Calculated properties

With DFT (r2SCAN), we obtain for a sheet of GeTe (+2% biaxial strain in its plane) an energy relative to the unstrained structure of 4.644 meV atom⁻¹ and a mean in-plane 2D stress (positive = tensile) of 0.804 N/m. With DFT (r2SCAN), we obtain for W₃C (tritungsten carbide) (space group Pnma) ((010) in-plane biaxial strain of -2.4%) a lattice parameter a of 5.420 Å, a b of 7.750 Å, a lattice constant c of 4.860 Å, a density ρ of 18.34 g/cm^3, an average nearest-neighbor distance of 2.152 Å and a minimum distance from W to its nearest neighbors of 2.140 Å. With DFT (PBEsol), we obtain for NiCoSi₂ (space group Pmc2₁) ((001) in-plane biaxial strain of -2.4%) a volume of 11 Å³ per atom. With DFT (PBEsol), we obtain for Pb₂ZrTiO₆ (PZT 50/50) (space group I4/m) (+2.4% equibiaxial strain in (001), other strain components zero) an average nearest-neighbor distance of 2.139 Å, a minimum distance from Pb to its nearest neighbors of 2.685 Å and a distance from Pb to its farthest first-shell neighbor of 3.093 Å. With PET-MAD-S 1.6 (machine-learned potential), we obtain for CdSnSeTe (space group Pmm2) a modulus of rigidity (Hill average) of 15.99 GPa, an E_Hill of 40.60 GPa, a νH of 0.269, a polycrystalline longitudinal sound velocity of 2.874 km/s, an aggregate shear-wave velocity VS of 1.615 km/s and an elastic Debye temperature θD of 172.9 K. With MACE-MPA-0 (machine-learned potential), we obtain for GaLu3O6 (space group Cm) a volume of 14 Å³ per atom. With HSEsol, we obtain for TaScBa₂O₆ (space group P4/mmm) (P4/mmm ordered phase, 33% dissimilar pairs) (remark: doubtful: it includes the strain energy of another functional's geometry) an energy relative to the ordered Pmm2 structure of 0.503 meV atom⁻¹. With DFT (PBE), we obtain for NbAlMg₄O₈ (space group I4̄) (under +3.38% shear between [001] and [100]) an energy relative to the unstrained structure of 2.495 meV atom⁻¹ and a stress in shear of 1.830 GPa. With DFT (PBE), we obtain for HfSiO4 (space group F-43m) (on the lattice of GeSiO4) (remark: doubtful) an average of the 4 shortest interatomic distances from the Hf site of 1.826 Å. Calculations on GeSiN2 (space group Ima2) (at 2.5 GPa) with DFT (PBE) yield a volume of 11 Å³ per atom. With GFN1-xTB (tight binding), we obtain for SnSi₃C₂Ge₂ (space group P3m1) (+2% equibiaxial strain in (0001), other strain components zero) an electronic DOS in a window of about ±0.4 eV centered on the Fermi energy of 0.112 states/eV per atom, an energy relative to the unstrained structure of 9.488 meV atom⁻¹ and a half-trace of the in-plane stress tensor (compression negative) of 4.164 GPa. With DFT (PBEsol), we obtain for V₃WSi₂Ge₂ (space group Pm) a volume of 14 Å³ per atom.